When IrLuC [P4/mmm, #123] is calculated with r²SCAN+rVV10, the ΔH_f is -0.57 eV/atom.

We ran GGA-PBE on ordered LiGe0.5Si0.5 [P4/mmm, #123] and found that its ΔH_f is -0.21 eV/atom.

We ran r²SCAN+rVV10 on BiBa [Cmmm, #65] and found that its ΔH_f is -1.04 eV/atom.

When Pd2KAs2 [C2/m, #12] is calculated with r²SCAN+rVV10, the ΔH_f is -0.50 eV/atom.

We ran optB86b-vdW on Ta3NbC2S4 [P3m1] and found that its ΔH_f is -1.01 eV/atom.

When Zn2PtNi [P4/mmm, #123] is calculated with r²SCAN, the ΔH_f is -0.44 eV/atom.

When half-Heusler TaFeSb [F-43m] is calculated with r²SCAN, the ΔH_f is -0.18 eV/atom.

We ran HSE on K2ZrB2O6 [R-3m, #166] and found that its ΔH_f is -2.73 eV/atom.

When lithium hydroxide [P4/nmm, #129] is calculated with r²SCAN, the ΔH_f is -1.64 eV/atom. In the lab, it shows a formation enthalpy of -484.93 kJ/mol, or -1.6753 eV/atom (298.15 K).

When Tl2SrO2 [R-3m] is calculated with r²SCAN, the ΔH_f is -1.63 eV/atom.

When CuAu3 [Pm-3m] is calculated with r²SCAN, the ΔH_f is -0.02 eV/atom. Experimentally, CuAu3 (phase not stated) has a formation enthalpy of -16.1 kJ/mol, or -0.0417 eV/atom (298 K).

We ran HSE on Li2LaO3H [P21/m, #11] and found that its ΔH_f is -2.31 eV/atom.